- gaseous Si(nPr)F3, name: trifluoro(propyl)silane: G0W0@ωB97X-D3(BJ)//ωB97X-D3(BJ) electron binding energy of occupied level 7, numbered downward from the highest with degenerate levels taken together 15.4 eV, electron binding energy of occupied level 8, numbered downward from the highest with degenerate levels taken together 15.9 eV, electron binding energy of occupied level 9, numbered downward from the highest with degenerate levels taken together 16.6 eV, electron binding energy of occupied level 10, numbered downward from the highest with degenerate levels taken together 16.7 eV, electron binding energy of occupied level 11, numbered downward from the highest with degenerate levels taken together 17.3 eV, electron binding energy of occupied level 12, numbered downward from the highest with degenerate levels taken together 18.1 eV